Relaxed structures from a DFT study of interstitial H near the interface of amorphous SiO2 on monolayer MoS2

They can include metastable forms and reference structures, such as a clean host or a free molecule. Learned potentials proposed many of the starting structures, and made any amorphous part.

A periodic cell (H9Mo16O86S32Si41, charge -1), relaxed in r2SCAN+rVV10:
184
Lattice="12.6898 0 0 0 10.9897 0 0 0 22.2049" pbc="T T T"
S 11.859 2.794 1.43
S 0.773 10.984 1.444
S 7.114 0.043 1.49
S 10.293 0.021 1.47
S 3.943 0.066 1.522
S 2.394 2.805 1.52
S 5.518 2.784 1.524
S 8.704 2.785 1.474
S 0.81 5.515 1.523
S 3.937 5.51 1.531
S 7.122 5.528 1.499
S 10.31 5.525 1.495
S 11.883 8.245 1.499
S 2.375 8.27 1.531
S 5.537 8.289 1.504
S 8.716 8.282 1.493
Mo 0.756 1.847 2.918
Mo 7.14 1.873 3.047
Mo 10.299 1.866 3.015
Mo 8.72 4.608 3.043
Mo 11.887 4.594 3.036
Mo 7.138 7.365 3.048
Mo 8.706 10.108 3.038
Mo 11.884 10.095 3.026
Mo 3.943 1.905 3.122
Mo 2.388 4.585 3.135
Mo 5.551 4.62 3.072
Mo 0.783 7.35 3.07
Mo 3.963 7.362 3.063
Mo 10.297 7.356 3.051
Mo 2.348 10.121 3.053
Mo 5.538 10.128 3.059
S 11.931 2.758 4.548
S 3.94 0.034 4.621
S 7.134 0.045 4.608
S 10.298 0.031 4.564
S 0.77 0.085 4.575
S 5.581 2.794 4.631
S 8.74 2.777 4.6
S 0.754 5.524 4.636
S 3.982 5.549 4.642
S 7.15 5.535 4.61
S 10.307 5.513 4.595
S 2.366 8.289 4.616
S 5.556 8.284 4.598
S 8.714 8.282 4.606
S 11.881 8.281 4.612
S 2.531 2.87 4.879
H 3.496 3.418 5.761
H 4.952 8.94 6.66
H 11.493 6.549 6.918
O 11.06 1.37 7.135
H 10.893 0.473 7.441
O 4.633 9.486 7.391
O 10.973 3.947 7.675
O 11.007 6.62 7.75
H 10.26 8.344 7.71
O 9.741 9.162 7.799
O 0.626 2.696 7.915
Si 11.681 2.541 8.038
O 7.22 9.863 8.031
Si 5.67 10.077 8.462
Si 10.827 5.253 8.622
O 5.293 0.641 8.721
Si 8.441 9.078 8.752
O 3.104 2.138 8.869
O 8.034 7.552 9.111
Si 1.546 2.323 9.206
O 9.343 5.286 9.268
Si 4.566 1.825 9.517
O 5.512 3.124 9.456
O 6.619 5.406 9.499
O 11.402 2.238 9.634
O 11.987 5.153 9.75
O 0.934 0.909 9.789
Si 8.044 6.107 9.798
O 5.54 9.303 9.879
O 8.74 9.799 10.171
Si 5.54 4.502 10.291
O 4.052 5.116 10.277
O 1.307 3.47 10.35
O 1.65 6.063 10.446
O 11.203 10.74 10.435
Si 12.146 1.066 10.469
Si 0.575 4.878 10.688
O 3.704 7.635 10.724
O 9.121 1.224 11.149
O 4.403 1.545 11.108
Si 3.135 6.184 11.057
Si 4.54 8.941 11.07
Si 9.705 10.689 11.07
O 3.468 10.13 11.313
O 8.113 6.078 11.422
O 5.875 4.356 11.882
O 12.436 1.47 12.015
O 10.56 5.983 11.997
Si 3.749 0.502 12.146
O 9.143 3.662 12.19
O 0.178 4.984 12.279
O 6.981 2.126 12.41
Si 8.606 2.142 12.381
Si 9.147 5.287 12.368
O 5.457 8.741 12.4
O 0.749 10.071 12.52
O 9.749 10.097 12.586
O 2.368 1.139 12.684
O 3.108 5.946 12.673
O 12.543 7.604 12.747
Si 0.839 0.664 12.897
Si 11.891 6.131 12.899
Si 6.065 3.286 13.071
O 4.778 0.089 13.337
Si 0.699 8.766 13.47
O 7.31 10.337 13.53
Si 5.788 9.825 13.564
O 9.065 1.346 13.739
O 4.662 2.78 13.716
O 2.217 8.218 13.71
Si 8.859 10.712 13.809
O 8.878 5.595 13.922
Si 2.784 6.732 14.051
O 6.898 3.88 14.339
O 0.442 0.872 14.44
O 11.42 6.001 14.448
O 1.62 6.014 14.95
O 4.162 6.833 14.912
O 0.054 9.272 14.885
O 5.549 9.111 14.983
Si 9.916 6.049 15.071
Si 4.072 2.845 15.234
O 2.825 3.837 15.243
O 9.346 10.103 15.205
O 9.336 7.486 15.529
Si 0.282 10.725 15.584
O 3.583 1.395 15.745
Si 6.783 3.663 15.945
Si 4.831 7.96 15.859
Si 1.828 4.819 16.035
O 5.208 3.426 16.238
O 9.943 5.004 16.3
Si 9.244 8.909 16.286
O 7.606 2.34 16.424
O 1.653 10.688 16.43
O 11.775 0.219 16.51
O 0.524 3.953 16.505
O 3.667 8.67 16.73
O 7.391 4.91 16.788
O 5.94 7.385 16.91
Si 2.682 0.825 16.963
O 7.857 9.129 17.119
O 10.524 8.934 17.249
O 2.482 5.424 17.396
Si 8.866 4.915 17.508
O 9.617 1.111 17.597
O 1.874 2.019 17.68
Si 8.377 2.101 17.846
Si 11.173 0.829 17.873
Si 0.621 3.039 17.874
O 3.641 0.061 18.01
Si 6.675 8.393 17.976
Si 3.851 9.448 18.146
O 11.975 2.2 18.213
O 8.985 3.533 18.332
O 9.171 6.171 18.445
O 5.439 9.306 18.552
O 12.673 8.502 18.68
Si 11.159 9.083 18.728
H 6.707 0.905 18.798
O 7.381 1.56 18.991
Si 2.121 5.237 18.984
O 11.272 10.686 19.037
O 0.989 4.058 19.075
O 2.717 8.852 19.124
O 7.41 7.803 19.286
O 1.499 6.586 19.595
Si 1.298 8.189 19.599
O 3.497 4.829 19.721
Si 8.892 7.215 19.655
O 10.112 8.299 19.698
H 3.522 4.778 20.681
O 0.892 8.78 21.033
O 8.871 6.505 21.088
H 8.068 6.125 21.459
H 1.503 8.702 21.78

A periodic cell (H9Mo16O86S32Si41, net moment 1 μB), relaxed in r2SCAN+rVV10:
184
Lattice="12.6898 0 0 0 10.9897 0 0 0 22.2049" pbc="T T T"
S 0.834 0 1.529
S 5.625 2.741 1.455
S 8.785 2.728 1.482
S 11.955 2.73 1.512
S 0.847 5.482 1.524
S 3.99 5.466 1.524
S 7.179 5.469 1.499
S 10.364 5.48 1.5
S 2.428 8.225 1.542
S 5.595 8.208 1.494
S 8.775 8.23 1.498
S 11.935 8.227 1.518
S 4.006 10.944 1.461
S 7.186 10.965 1.48
S 10.362 10.967 1.496
S 2.412 2.743 1.552
Mo 4.06 1.792 2.973
Mo 7.192 1.815 3.03
Mo 8.774 4.555 3.047
Mo 7.192 7.304 3.046
Mo 5.596 10.052 3.035
Mo 8.766 10.053 3.048
Mo 0.825 1.823 3.105
Mo 10.351 1.812 3.053
Mo 2.409 4.572 3.115
Mo 5.594 4.553 3.056
Mo 11.936 4.571 3.063
Mo 0.829 7.317 3.078
Mo 4.016 7.302 3.071
Mo 10.348 7.309 3.062
Mo 2.424 10.071 3.073
Mo 11.937 10.06 3.072
S 4.023 0.012 4.584
S 5.596 2.713 4.587
S 8.762 2.724 4.605
S 11.909 2.746 4.609
S 0.81 5.502 4.641
S 4.031 5.479 4.634
S 7.188 5.47 4.604
S 10.34 5.476 4.613
S 2.43 8.236 4.629
S 5.613 8.225 4.597
S 8.76 8.225 4.613
S 11.925 8.228 4.63
S 0.832 10.965 4.641
S 7.176 10.977 4.593
S 10.333 10.967 4.604
S 2.321 2.788 4.789
H 1.469 3.253 5.778
H 4.884 8.821 6.801
O 11.138 1.364 7.135
H 11.804 6.716 7.236
O 4.619 9.576 7.337
H 10.773 0.552 7.503
O 10.971 3.968 7.675
H 10.232 8.375 7.711
O 11.015 6.651 7.784
O 9.701 9.187 7.767
O 0.629 2.74 7.923
O 7.196 9.882 8.017
Si 11.681 2.568 8.058
Si 5.649 10.108 8.458
Si 10.823 5.27 8.641
O 5.278 0.669 8.72
Si 8.417 9.102 8.748
O 3.094 2.158 8.864
O 8.024 7.574 9.101
Si 1.543 2.341 9.223
O 9.326 5.311 9.239
O 5.5 3.155 9.444
Si 4.557 1.855 9.522
O 6.61 5.431 9.491
O 11.388 2.255 9.637
O 0.915 0.924 9.773
O 11.988 5.142 9.755
Si 8.034 6.129 9.795
O 5.511 9.294 9.846
O 8.723 9.829 10.158
Si 5.532 4.529 10.288
O 4.047 5.152 10.264
O 1.302 3.476 10.372
O 1.639 6.071 10.44
O 11.184 10.756 10.424
Si 12.133 1.074 10.472
Si 0.571 4.885 10.71
O 3.668 7.668 10.722
O 9.111 1.246 11.145
O 4.394 1.584 11.11
Si 3.124 6.207 11.056
Si 4.521 8.965 11.061
Si 9.688 10.711 11.069
O 3.467 10.171 11.291
O 8.115 6.096 11.414
O 5.866 4.38 11.875
O 12.427 1.483 12.012
O 10.56 5.997 11.995
Si 3.741 0.532 12.146
O 9.138 3.682 12.187
O 0.174 5.001 12.293
O 6.973 2.152 12.408
Si 8.597 2.163 12.382
Si 9.144 5.306 12.37
O 5.45 8.772 12.381
O 0.744 10.091 12.518
O 9.732 10.113 12.581
O 2.356 1.164 12.677
O 3.102 5.963 12.667
O 12.538 7.623 12.745
Si 0.831 0.682 12.9
Si 11.884 6.153 12.907
Si 6.056 3.312 13.069
O 4.767 0.111 13.333
Si 0.695 8.785 13.469
O 7.298 10.357 13.53
Si 5.776 9.845 13.558
O 9.057 1.364 13.736
O 4.652 2.805 13.711
O 2.215 8.239 13.701
Si 8.848 10.73 13.809
O 8.871 5.62 13.921
Si 2.774 6.75 14.045
O 6.888 3.91 14.335
O 0.433 0.891 14.441
O 11.41 6.027 14.453
O 1.599 6.034 14.931
O 4.147 6.846 14.914
O 0.052 9.29 14.886
O 5.531 9.124 14.971
Si 9.905 6.07 15.075
Si 4.063 2.873 15.229
O 2.811 3.86 15.236
O 9.342 10.121 15.202
O 9.323 7.504 15.539
Si 0.279 10.743 15.585
O 3.578 1.421 15.742
Si 6.77 3.693 15.94
Si 4.817 7.976 15.855
Si 1.808 4.843 16.018
O 5.196 3.46 16.233
O 9.935 5.022 16.302
Si 9.233 8.93 16.287
O 7.59 2.367 16.419
O 1.653 10.71 16.428
O 11.775 0.231 16.519
O 0.511 3.972 16.497
O 3.657 8.69 16.73
O 7.382 4.937 16.788
O 5.929 7.406 16.905
Si 2.679 0.851 16.959
O 7.846 9.155 17.119
O 10.508 8.953 17.259
O 2.458 5.463 17.376
Si 8.856 4.932 17.508
O 9.611 1.141 17.582
O 1.868 2.043 17.679
Si 8.364 2.12 17.835
Si 11.164 0.856 17.869
Si 0.614 3.061 17.866
O 3.638 0.087 18.008
Si 6.663 8.414 17.97
Si 3.844 9.474 18.139
O 11.969 2.224 18.215
O 8.966 3.551 18.337
O 9.168 6.18 18.458
O 5.429 9.324 18.555
O 12.654 8.535 18.713
Si 11.138 9.116 18.735
H 6.666 0.947 18.751
O 7.373 1.557 18.977
Si 2.109 5.27 18.96
O 11.248 10.718 19.044
O 0.984 4.085 19.067
O 2.708 8.885 19.126
O 7.4 7.818 19.28
O 1.492 6.613 19.596
Si 8.884 7.24 19.647
Si 1.294 8.216 19.598
O 3.495 4.868 19.689
O 10.095 8.33 19.715
H 3.521 4.837 20.648
O 8.855 6.545 21.099
O 0.921 8.793 21.058
H 8.095 6.007 21.343
H 1.603 8.759 21.74

A periodic cell (H9Mo16O86S32Si41, charge +1), relaxed in r2SCAN+rVV10:
184
Lattice="12.6898 0 0 0 10.9897 0 0 0 22.2049" pbc="T T T"
S 0.598 0.022 1.609
S 3.776 0.035 1.629
S 6.935 0.027 1.611
S 10.112 0.019 1.594
S 5.357 2.769 1.625
S 8.524 2.767 1.597
S 11.698 2.774 1.588
S 0.611 5.544 1.61
S 3.771 5.532 1.629
S 6.938 5.51 1.605
S 10.12 5.52 1.596
S 5.356 8.275 1.613
S 8.532 8.274 1.592
S 11.703 8.27 1.602
S 2.192 2.785 1.671
S 2.203 8.28 1.659
Mo 11.705 4.615 3.149
Mo 6.954 7.351 3.149
Mo 0.557 1.84 3.168
Mo 3.809 1.841 3.204
Mo 6.951 1.858 3.172
Mo 10.11 1.856 3.151
Mo 5.358 4.602 3.179
Mo 8.536 4.598 3.154
Mo 2.18 4.659 3.197
Mo 0.59 7.364 3.178
Mo 3.789 7.358 3.19
Mo 10.112 7.353 3.153
Mo 2.187 10.12 3.191
Mo 5.361 10.101 3.182
Mo 8.526 10.094 3.157
Mo 11.697 10.098 3.162
S 0.575 0.02 4.737
S 6.956 0.024 4.73
S 10.098 0.021 4.703
S 2.156 2.775 4.664
S 5.39 2.777 4.748
S 8.542 2.773 4.721
S 11.678 2.795 4.689
S 0.57 5.546 4.74
S 6.96 5.523 4.716
S 10.112 5.521 4.707
S 2.186 8.281 4.743
S 5.392 8.261 4.72
S 8.528 8.262 4.713
S 11.682 8.275 4.722
S 3.786 0.015 4.753
S 3.789 5.538 4.75
H 1.997 2.765 6.025
O 11.243 1.343 7.131
H 4.571 8.556 7.331
O 4.595 9.51 7.441
H 10.861 0.562 7.55
O 11.079 3.975 7.635
H 12.08 6.895 7.636
H 10.272 8.323 7.632
O 9.731 9.131 7.648
O 11.157 6.665 7.788
O 0.743 2.729 7.851
O 7.229 9.825 7.943
Si 11.787 2.576 8.026
Si 5.714 10.09 8.466
O 5.372 0.669 8.62
Si 10.925 5.269 8.621
Si 8.476 9.077 8.675
O 3.188 2.15 8.778
O 8.103 7.557 9.072
Si 1.645 2.335 9.18
O 9.412 5.298 9.169
O 5.591 3.137 9.386
O 6.703 5.412 9.441
Si 4.648 1.84 9.455
O 11.507 2.277 9.603
O 1.008 0.922 9.721
O 12.095 5.135 9.722
Si 8.124 6.108 9.759
O 5.652 9.345 9.893
O 8.817 9.854 10.043
Si 5.622 4.51 10.239
O 4.136 5.131 10.197
O 1.411 3.477 10.315
Si 12.229 1.075 10.434
O 1.741 6.072 10.386
O 11.268 10.768 10.357
O 3.802 7.651 10.612
Si 0.681 4.884 10.679
O 4.464 1.542 11.03
Si 3.234 6.205 10.991
Si 9.766 10.711 10.996
O 9.191 1.245 11.08
Si 4.612 8.949 11.055
O 3.532 10.135 11.266
O 8.217 6.066 11.373
O 5.949 4.365 11.822
O 12.52 1.483 11.969
O 10.659 5.96 11.96
Si 3.819 0.511 12.096
O 9.227 3.658 12.149
Si 8.677 2.143 12.332
O 0.285 4.996 12.258
Si 9.241 5.279 12.342
O 7.052 2.138 12.356
O 5.493 8.725 12.396
O 0.813 10.085 12.468
O 9.788 10.087 12.494
O 2.44 1.154 12.626
O 3.222 5.982 12.601
O 12.616 7.612 12.7
Si 0.916 0.673 12.862
Si 11.979 6.137 12.878
Si 6.141 3.3 13.022
O 4.859 0.108 13.273
Si 0.774 8.777 13.42
Si 5.841 9.83 13.543
O 7.372 10.311 13.497
O 2.299 8.239 13.636
O 9.134 1.328 13.675
O 4.735 2.793 13.655
Si 8.924 10.695 13.746
O 8.969 5.595 13.89
Si 2.863 6.753 13.983
O 6.972 3.905 14.283
O 0.517 0.881 14.401
O 11.501 6.011 14.423
O 1.676 6.02 14.837
O 0.138 9.277 14.839
O 4.219 6.849 14.874
Si 9.996 6.053 15.05
O 5.565 9.153 14.971
O 9.444 10.089 15.132
Si 4.143 2.866 15.174
O 2.888 3.849 15.167
O 9.406 7.484 15.508
Si 0.365 10.728 15.542
O 3.664 1.415 15.691
Si 4.874 7.973 15.834
Si 6.849 3.692 15.89
Si 1.879 4.835 15.934
O 5.272 3.465 16.176
Si 9.313 8.919 16.236
O 10.025 5.019 16.29
O 7.661 2.359 16.364
O 0.584 3.963 16.42
O 1.742 10.697 16.379
O 11.861 0.209 16.477
O 7.467 4.93 16.744
O 3.708 8.655 16.728
Si 2.761 0.846 16.906
O 6.002 7.405 16.867
O 7.92 9.159 17.054
O 10.578 8.944 17.225
O 2.52 5.477 17.286
O 9.688 1.129 17.516
Si 8.932 4.915 17.481
O 1.942 2.038 17.618
Si 11.239 0.85 17.814
Si 8.435 2.098 17.776
Si 0.686 3.057 17.791
Si 6.74 8.424 17.916
O 3.717 0.087 17.963
Si 3.915 9.475 18.113
O 12.042 2.222 18.153
O 9.029 3.526 18.3
O 9.233 6.141 18.468
O 5.506 9.328 18.514
H 6.731 0.919 18.661
O 0.038 8.539 18.687
Si 11.211 9.118 18.697
O 7.444 1.513 18.91
Si 2.185 5.268 18.867
O 1.056 4.088 18.99
O 11.317 10.721 19.002
O 2.782 8.917 19.129
O 7.485 7.835 19.226
O 1.589 6.611 19.524
O 3.578 4.849 19.578
Si 8.957 7.247 19.613
Si 1.371 8.211 19.559
O 10.175 8.328 19.685
H 3.564 4.615 20.507
O 0.988 8.732 21.046
O 8.888 6.599 21.097
H 8.182 5.964 21.246
H 1.706 8.774 21.685

A periodic cell (H9Mo16O86S32Si41, net moment 1 μB), relaxed in r2SCAN+rVV10:
184
Lattice="12.6898 0 0 0 10.9897 0 0 0 22.2049" pbc="T T T"
S 0.543 0.009 1.637
S 3.706 0.02 1.645
S 6.877 0.011 1.632
S 10.053 0.006 1.633
S 5.289 2.751 1.643
S 8.465 2.753 1.625
S 11.646 2.764 1.632
S 0.545 5.511 1.647
S 3.702 5.496 1.643
S 6.883 5.497 1.622
S 10.064 5.506 1.632
S 5.292 8.255 1.635
S 8.471 8.264 1.626
S 11.642 8.253 1.635
S 2.127 2.764 1.661
S 2.133 8.255 1.673
Mo 0.533 1.833 3.19
Mo 3.713 1.838 3.211
Mo 6.881 1.839 3.188
Mo 10.051 1.845 3.176
Mo 2.121 4.599 3.214
Mo 5.296 4.585 3.189
Mo 8.473 4.587 3.177
Mo 11.638 4.602 3.188
Mo 0.532 7.338 3.2
Mo 3.713 7.323 3.196
Mo 6.894 7.33 3.17
Mo 10.048 7.337 3.182
Mo 2.126 10.096 3.204
Mo 5.294 10.094 3.191
Mo 8.455 10.082 3.189
Mo 11.647 10.086 3.188
S 6.878 0.014 4.745
S 10.048 0.011 4.719
S 8.47 2.759 4.736
S 11.643 2.769 4.719
S 6.891 5.504 4.73
S 10.042 5.508 4.731
S 5.313 8.24 4.716
S 8.459 8.245 4.733
S 11.631 8.256 4.74
S 0.535 0.009 4.752
S 3.715 0.012 4.755
S 2.106 2.756 4.768
S 5.307 2.76 4.751
S 0.524 5.515 4.761
S 3.722 5.502 4.755
S 2.129 8.254 4.752
H 10.757 0.929 6.541
H 4.842 8.826 6.802
H 1.129 2.69 6.892
H 11.792 6.651 7.006
O 11.102 1.177 7.415
O 4.599 9.442 7.507
O 11.035 3.961 7.643
H 10.275 8.266 7.577
O 9.737 9.073 7.617
O 11.103 6.637 7.683
O 0.719 2.661 7.798
O 7.246 9.814 7.927
Si 11.631 2.532 8.019
Si 5.736 10.073 8.448
O 5.396 0.662 8.613
Si 10.913 5.302 8.584
Si 8.503 9.075 8.643
O 3.219 2.166 8.751
O 8.098 7.58 9.121
Si 1.708 2.32 9.209
O 9.437 5.332 9.219
Si 4.689 1.832 9.434
O 5.624 3.132 9.397
O 6.72 5.414 9.461
O 11.612 2.337 9.621
O 1.05 0.929 9.712
O 12.111 5.189 9.663
Si 8.129 6.131 9.783
O 5.695 9.413 9.926
O 8.855 9.882 10
O 1.41 3.527 10.221
Si 5.641 4.506 10.245
O 4.142 5.1 10.214
Si 12.267 1.082 10.435
O 1.774 6.108 10.371
O 11.31 10.788 10.372
Si 0.688 4.942 10.622
O 3.882 7.635 10.614
O 4.452 1.534 11.005
Si 3.267 6.211 10.985
Si 9.79 10.726 10.963
O 9.233 1.269 11.061
Si 4.659 8.952 11.055
O 3.547 10.11 11.291
O 8.215 6.076 11.401
O 5.969 4.362 11.83
O 12.583 1.505 11.959
O 10.67 5.974 11.953
Si 3.847 0.5 12.089
O 9.251 3.668 12.147
O 0.297 5.008 12.204
O 7.082 2.136 12.345
Si 8.706 2.149 12.32
Si 9.256 5.288 12.346
O 5.528 8.724 12.408
O 0.834 10.09 12.468
O 9.8 10.096 12.463
O 2.475 1.148 12.637
O 3.229 5.989 12.597
O 12.637 7.617 12.695
Si 0.949 0.674 12.868
Si 11.998 6.14 12.858
Si 6.174 3.296 13.023
O 4.904 0.121 13.258
Si 0.794 8.78 13.42
Si 5.873 9.835 13.545
O 7.404 10.315 13.51
O 2.315 8.241 13.644
O 9.167 1.33 13.66
O 4.77 2.791 13.66
Si 8.959 10.696 13.731
O 9.004 5.59 13.901
Si 2.889 6.757 13.986
O 7.013 3.894 14.281
O 0.534 0.886 14.398
O 11.541 5.992 14.406
O 0.153 9.284 14.835
O 1.716 6.018 14.852
O 4.255 6.859 14.861
O 5.578 9.174 14.976
Si 10.042 6.048 15.05
O 9.498 10.088 15.108
Si 4.183 2.866 15.181
O 2.924 3.845 15.17
O 9.468 7.488 15.497
Si 0.396 10.73 15.543
O 3.711 1.414 15.699
Si 4.905 7.978 15.833
Si 6.893 3.689 15.891
Si 1.923 4.832 15.95
O 5.314 3.472 16.175
Si 9.365 8.926 16.226
O 10.073 5.018 16.29
O 1.789 10.69 16.348
O 7.699 2.354 16.364
O 0.625 3.962 16.428
O 11.908 0.223 16.487
O 7.516 4.929 16.734
O 3.737 8.638 16.737
O 6.048 7.408 16.847
Si 2.798 0.835 16.904
O 7.962 9.16 17.028
O 10.627 8.963 17.211
O 2.574 5.459 17.301
O 9.727 1.127 17.51
Si 8.977 4.916 17.484
O 1.966 2.022 17.608
Si 11.276 0.854 17.827
Si 8.474 2.095 17.78
Si 0.725 3.055 17.802
Si 6.787 8.425 17.902
O 3.746 0.072 17.96
Si 3.95 9.461 18.124
O 12.073 2.23 18.159
O 9.072 3.523 18.293
O 9.276 6.146 18.46
O 5.549 9.327 18.495
O 0.098 8.559 18.649
H 6.79 0.895 18.696
Si 11.264 9.118 18.69
O 7.486 1.52 18.914
Si 2.229 5.268 18.889
O 1.107 4.08 18.995
O 11.356 10.721 19.004
O 2.823 8.903 19.138
O 7.534 7.84 19.206
O 1.61 6.611 19.517
O 3.619 4.867 19.608
Si 9 7.246 19.617
Si 1.401 8.213 19.571
O 10.23 8.316 19.659
H 3.644 4.805 20.566
O 0.967 8.738 21.027
O 8.937 6.613 21.093
H 8.15 6.138 21.374
H 1.547 8.611 21.79

A periodic cell (H9Mo16O86S32Si41, charge -1), relaxed in r2SCAN+rVV10:
184
Lattice="12.6898 0 0 0 10.9897 0 0 0 22.2049" pbc="T T T"
S 0.816 5.635 1.42
S 4.073 5.626 1.418
S 0.86 0.132 1.537
S 4.015 0.136 1.528
S 7.196 0.125 1.497
S 10.377 0.119 1.502
S 5.584 2.833 1.534
S 8.791 2.846 1.516
S 11.996 2.832 1.534
S 7.207 5.583 1.492
S 10.379 5.589 1.496
S 2.447 8.368 1.503
S 5.628 8.361 1.468
S 8.792 8.365 1.481
S 11.938 8.359 1.484
S 2.441 2.825 1.563
Mo 2.446 4.755 2.884
Mo 5.602 4.697 3.036
Mo 11.979 4.699 3.037
Mo 0.841 7.431 3.023
Mo 4.044 7.426 3.014
Mo 7.212 7.431 3.027
Mo 10.368 7.434 3.038
Mo 5.621 10.172 3.046
Mo 8.779 10.182 3.046
Mo 4.004 1.92 3.15
Mo 7.195 1.937 3.074
Mo 10.383 1.937 3.074
Mo 8.794 4.685 3.057
Mo 2.442 10.173 3.075
Mo 11.951 10.164 3.058
Mo 0.884 1.917 3.156
S 0.828 0.032 4.647
S 4.056 0.042 4.634
S 7.198 0.099 4.615
S 10.356 0.088 4.6
S 5.622 2.877 4.638
S 8.79 2.857 4.623
S 11.961 2.887 4.623
S 0.902 5.578 4.558
S 3.989 5.577 4.556
S 7.194 5.606 4.593
S 10.39 5.607 4.595
S 2.446 8.314 4.586
S 5.623 8.32 4.575
S 8.78 8.343 4.593
S 11.954 8.323 4.606
S 2.45 2.383 5.077
H 2.424 3.714 5.258
H 4.978 8.897 6.666
H 11.02 6.392 6.779
H 10.55 0.755 7.216
O 11.373 1.248 7.173
O 4.646 9.431 7.402
O 10.916 3.895 7.703
O 10.987 6.555 7.736
H 10.296 8.343 7.747
O 9.715 9.121 7.782
O 0.651 2.773 7.954
O 7.225 9.847 8.048
Si 11.72 2.539 8.058
Si 5.671 10.055 8.466
Si 10.793 5.215 8.643
O 5.281 0.621 8.696
Si 8.441 9.043 8.763
O 3.114 2.151 8.899
O 8.024 7.523 9.132
Si 1.559 2.343 9.235
O 9.313 5.235 9.309
Si 4.574 1.798 9.521
O 5.53 3.092 9.478
O 6.589 5.397 9.517
O 11.396 2.236 9.646
O 0.938 0.921 9.787
O 11.969 5.146 9.757
Si 8.022 6.079 9.821
O 5.542 9.308 9.896
O 8.757 9.762 10.18
Si 5.523 4.475 10.302
O 4.023 5.064 10.285
O 1.305 3.473 10.393
O 11.209 10.727 10.444
Si 12.147 1.055 10.465
O 1.634 6.065 10.46
Si 0.557 4.878 10.702
O 3.731 7.593 10.7
O 4.42 1.486 11.107
Si 3.128 6.159 11.055
Si 4.54 8.908 11.073
Si 9.713 10.666 11.074
O 9.112 1.195 11.152
O 3.452 10.081 11.331
O 8.086 6.053 11.446
O 5.856 4.337 11.894
O 12.438 1.457 12.015
O 10.536 5.973 12.015
Si 3.747 0.459 12.148
O 9.136 3.638 12.196
O 0.159 4.985 12.292
O 6.974 2.106 12.415
Si 8.599 2.117 12.382
Si 9.129 5.263 12.382
O 5.452 8.702 12.406
O 0.737 10.057 12.524
O 9.758 10.077 12.594
O 2.37 1.114 12.677
O 3.111 5.94 12.674
O 12.515 7.598 12.766
Si 0.838 0.65 12.896
Si 11.868 6.124 12.916
Si 6.052 3.261 13.074
O 4.772 0.05 13.344
Si 0.685 8.756 13.477
O 7.309 10.31 13.514
Si 5.79 9.791 13.562
O 9.056 1.323 13.742
O 4.649 2.748 13.714
O 2.203 8.207 13.71
Si 8.855 10.688 13.808
O 8.861 5.559 13.938
Si 2.773 6.722 14.05
O 6.875 3.857 14.348
O 0.455 0.862 14.443
O 11.399 5.983 14.466
O 1.599 5.999 14.932
O 4.14 6.825 14.93
O 0.048 9.265 14.895
O 5.569 9.079 14.985
Si 9.894 6.023 15.086
Si 4.05 2.82 15.225
O 2.815 3.828 15.232
O 9.329 10.079 15.208
O 9.309 7.461 15.537
Si 0.261 10.722 15.587
O 3.538 1.375 15.729
Si 4.824 7.951 15.868
Si 6.761 3.636 15.95
Si 1.805 4.804 16.017
O 5.186 3.384 16.244
O 9.916 4.983 16.32
Si 9.234 8.886 16.29
O 7.597 2.322 16.429
O 11.729 0.221 16.48
O 0.503 3.929 16.481
O 1.606 10.692 16.477
O 3.668 8.692 16.725
O 7.357 4.888 16.797
O 5.919 7.375 16.934
Si 2.658 0.825 16.969
O 7.854 9.112 17.133
O 10.526 8.908 17.239
O 2.446 5.41 17.381
Si 8.831 4.9 17.522
O 9.59 1.092 17.624
O 1.88 2.037 17.695
Si 11.152 0.812 17.863
Si 8.352 2.086 17.86
Si 0.599 3.033 17.858
O 3.638 0.078 18.009
Si 6.664 8.387 17.99
Si 3.851 9.465 18.144
O 11.962 2.182 18.196
O 8.947 3.52 18.352
O 9.13 6.161 18.454
O 5.439 9.324 18.551
O 12.67 8.478 18.686
Si 11.158 9.061 18.72
H 6.795 0.777 18.849
O 7.334 1.559 18.993
Si 2.1 5.223 18.977
O 11.276 10.666 19.019
O 0.955 4.056 19.06
O 2.715 8.875 19.118
O 7.393 7.808 19.308
O 1.543 6.594 19.581
Si 1.307 8.19 19.597
Si 8.875 7.21 19.666
O 10.101 8.288 19.689
H 3.745 3.94 19.822
O 3.424 4.843 19.816
O 0.903 8.775 21.033
O 8.872 6.503 21.097
H 8.072 6.158 21.511
H 1.53 8.716 21.771
